3C-SiC in F-43m, interstitial H, 3C polytype, charge +1, Cs symmetry
functional: RPBE at r2SCAN's lattice
H–C bond length at the defect: 1.124 Å

ferroelectric orthorhombic hafnium dioxide, H<sub>i</sub>-C<sub>O</sub> pair, charge state -1, 4-fold coordinated O site, C1 symmetry
functional: RPBE at r2SCAN's lattice
H–C bond length at the defect: 1.104 Å

indium(III) phosphide (InP), H<sub>i</sub>-C<sub>P</sub> pair, C3v-symmetric defect, net charge 0
functional: r²SCAN
length of the H–C bond at the defect center in a supercell of 64 lattice sites with single-k-point sampling: 1.110 Å
net spin magnetic moment: 0 Bohr magnetons

2H-WS2 in P63/mmc, C on S's site next to interstitial H, 2H polytype, at the measured lattice, charge -1, C3v symmetry
functional: RPBE
H–C bond length at the defect: 1.092 Å